ωB97M-V/SMD//B3LYP-D4 predicts that the aqueous cleavage of the Zn-O bond of Zn(OH)(H2O)2-OGa(OH)2(H2O) (a cluster model of an oxide of In, Ga, Zn or Sn, such as IGZO or ITO) by H3PO4 (3 further explicit waters, etchant at 1 mol/L, a path on which the metal first binds the new group) (remark: this method missed its lab check; includes the metal's uptake of water; the metal may hold too few waters; forms with a further bridge, which can be much lower, were left out) has a ΔGRC relative to isolated reactants (T = 25 °C) of -57.9 kJ/mol, a G_rel of the 1st TS (forming Zn–O bond, 25 °C, zero at separated reactants) of -44.6 kJ/mol, a Gibbs free energy of the intermediate (bond intact, new non-water ligand on the metal) relative to the separated reactants at 25 °C of -77.9 kJ/mol and a product-complex free energy at 25 °C, referenced to the free reactants of -67.4 kJ/mol.
LAK on r2SCAN geometries predicts that an O atom (bonded to 3 In and 1 Ga; 2.56 Å from the defect) at an O vacancy holding two H (charge +2; as one H on metal and a hydroxyl; the missing O was bonded to 4 In; nearest metals In at 2.1 Å, In at 2.2 Å, In at 2.5 Å, In at 2.6 Å and Ga at 3.6 Å) in In-Ga-O in the amorphous phase (In:Ga at. ratio 2:1) (remark: such values missed their lab check; a learned potential made the glass; the sign means little, as η is near 1) has a ¹⁷O quadrupolar coupling constant C_Q of -1.75 MHz.
PBEsol on HSE06 geometries predicts that the Si-Zr pair (Si_Hf–Zr_Hf) in hafnium oxide (HfO2) (#29) (charge -1, spin 1/2, about C1 symmetry, nucleus: O with 1 Si at 1.68 Å and 2 Hf at 2.17 to 2.22 Å, 1.68 Å from the atom with the most spin) (remark: the electron may be partly the host's own; the sign means little, as η is near 1) has a ¹⁷O quadrupole coupling constant of 3.00 MHz.
binary-encounter-Bethe (BEB) theory on G0W0 levels//ωB97X-D3(BJ) predicts that gaseous SbCl2(OEt) (name: dichloro(ethoxo)antimony) (remark: not checked against measurements) has a rate coefficient for ionization by electron impact (Maxwell–Boltzmann distribution, k_BT_e = 2 eV) of 3.6e-16 m³/s, a rate coefficient for ionization by electron impact (Maxwell–Boltzmann distribution, k_BT_e = 3 eV) of 3.4e-15 m³/s, a rate coefficient for ionization by electron impact (Maxwell–Boltzmann distribution, k_BT_e = 5 eV) of 2.4e-14 m³/s and a rate coefficient for ionization by electron impact (Maxwell–Boltzmann distribution, k_BT_e = 10 eV) of 1.3e-13 m³/s.